DFT results

h-Al2Ti
functional: DFT-r2SCAN
average volume of titanium atoms by Bader partitioning: 12.5 Å3
average volume of aluminum atoms by Bader partitioning: 17.3 Å3

KRhTe2 (space group P-3m1)
functional: r²SCAN+rVV10
nearest-neighbour bond length d(Rh–Te): 2.69 angstrom
nearest-neighbour bond length d(K–Te): 3.47 angstrom